At the r²SCAN+rVV10, for the best-conducting or the mean polarisation level, tetragonal BaNi2As2 (I4/mmm) (remark: above a zero of ε1 at 1.68 eV that is too damped to count) shows a first plasmon energy Ep (best-conducting or mean polarisation) of 12.93 eV. According to PBEsol, for the best-conducting or the mean polarisation, Sc4CSb2 (I4/mmm) (wavelength: 633, thickness: 10) (remark: above a zero of ε1 at 0.48 eV that is too damped to count) has a first plasmon energy Ep (best-conducting or mean polarisation) of 15.59 eV. According to r²SCAN, for the best-conducting or the mean polarisation, CaCuSn (Imm2) (remark: above a zero of ε1 at 1.33 eV that is too damped to count) has a first plasmon energy Ep (best-conducting or mean polarisation) of 12.78 eV. At the r²SCAN+rVV10, for the best-conducting or the mean polarisation level, TiTa2Mo (F-43m) (remark: above a zero of ε1 at 2.03 eV that is too damped to count) shows a first plasmon energy Ep (best-conducting or mean polarisation) of 14.59 eV. At the r²SCAN+rVV10, for the best-conducting or the mean polarisation level, Y4CBi2 (I4/mmm) (remark: above a zero of ε1 at 1.72 eV that is too damped to count) shows a first plasmon energy Ep (best-conducting or mean polarisation) of 14.72 eV. At the r²SCAN, for the best-conducting or the mean polarisation level, Ta3AlC2 MAX phase (remark: above a zero of ε1 at 0.19 eV that is too damped to count) shows a first plasmon energy Ep (best-conducting or mean polarisation) of 22.43 eV. At the r²SCAN, for the best-conducting or the mean polarisation level, TbMnSi (P4/nmm) (wavelength: 633, thickness: 10) (remark: above a zero of ε1 at 0.13 eV that is too damped to count) shows a first plasmon energy Ep (best-conducting or mean polarisation) of 15.62 eV. According to r²SCAN+rVV10, for the best-conducting or the mean polarisation, Nd2RuAl3 (P63/mmc) (remark: above a zero of ε1 at 0.38 eV that is too damped to count) has a first plasmon energy Ep (best-conducting or mean polarisation) of 14.38 eV.